Simulation summary

At the rev-vdW-DF2 level, the Langmuir–Hinshelwood step WOF4* + AlH2* → WOF3* + AlH2F* on W(110) shows a r(W···F) of the scissile bond in the transition structure of 2.39 Å, a length of the forming F-Al bond in the transition state of 2.26 Å, a magnitude of the TS imaginary frequency with the slab atoms held fixed of 171 1/cm, a q_Bader(ads) at the TS of -1.34 e and a ZPE correction to Ea,fwd of -0.02 eV.